Calculations on the fourth transition state in the aqueous cleavage of the Ge-Ge bond of GeHF2-GeH3 (a cluster model of germanium) by F⁻ (3 further explicit waters, etchant at 1 mol/L, associative path; at this point: H transfer) with ωB97M-V/SMD//B3LYP-D4 yield an IAO charge on the central Ge atom of 1.61 e and an IAO charge on the leaving Ge of -0.15 e. With ωB97M-V/SMD//B3LYP-D4, we obtain for the second transition state in the aqueous cleavage of the Ge-Ge bond of GeH(GeH3)(OH)-GeH3 (a cluster model of germanium) by water (3 further explicit waters, in pure water, direct path with no adduct; at this point: H transfer) an IAO charge on the central Ge atom of 1.01 e and an IAO charge on the leaving Ge of -0.20 e. With ωB97M-V/SMD//B3LYP-D4, we obtain for the third transition state (TS3) on the pathway in which HF2⁻ attacks Ge(SiH3)(OH)2-SiH3 (a cluster representing SiGe) in water and cleaves its Ge–Si bond (no further explicit waters, etchant at 1 mol/L, associative path; at this point: 2 H transfers) an IAO charge on the central Ge atom of 1.37 e and an IAO charge on the leaving Si of -0.10 e. Calculations on the intermediate minimum along the reaction coordinate for Ge–Si scission by NH3 in the water-solvated SiGe model cluster GeH2(SiH3)-SiH3 (3 further explicit waters, etchant at 1 mol/L, direct path with no adduct; at this point: with the bond broken and a new group on the center) with ωB97M-V/SMD//B3LYP-D4 yield an IAO charge on the central Ge atom of 0.57 e, an IAO charge on the leaving Si of -0.29 e and a Wiberg bond index of the newly formed Ge–N bond of 0.68. With ωB97M-V/SMD//B3LYP-D4, we obtain for the fourth transition state in the aqueous oxidation of the Ge-Si bond of Ge(OH)2F-SiH3 (a cluster model of SiGe) by HO2⁻ (3 further explicit waters, etchant at 1 mol/L, multistep oxidation; at this point: Si-O forms and 2 H transfers) an IAO charge on the central Ge atom of 0.91 e and an IAO charge on the leaving Si of 1.00 e. With ωB97M-V/SMD//B3LYP-D4, we obtain for the intermediate in the aqueous cleavage of the Ge-Ge bond of GeH2(GeH3)-GeH3 (a cluster model of germanium) by water (helped by F⁻) (3 further explicit waters, etchant at 1 mol/L, direct path with no adduct; at this point: with the bond broken and a new group on the center) an IAO charge on the central Ge atom of 0.69 e, an IAO charge on the leaving Ge of -0.40 e and a Wiberg bond index of the newly formed Ge–O bond of 0.72. With ωB97M-V/SMD//B3LYP-D4, we obtain for the intermediate in the aqueous cleavage of the Ge-Si bond of Ge(SiH3)F2-SiH3 (a cluster model of SiGe) by water (3 further explicit waters, in pure water, direct path with no adduct; at this point: with the bond broken and a new group on the center) an IAO charge on the central Ge atom of 1.42 e, an IAO charge on the leaving Si of -0.20 e and a Wiberg bond index of the newly formed Ge–O bond of 0.81. With ωB97M-V/SMD//B3LYP-D4, we obtain for the second transition state in the aqueous cleavage of the Ge-Ge bond of Ge(GeH3)2(OH)-GeH3 (a cluster model of germanium) by F⁻ (3 further explicit waters, etchant at 1 mol/L, direct path with no adduct; at this point: H transfer) an IAO charge on the central Ge atom of 0.93 e and an IAO charge on the leaving Ge of -0.07 e.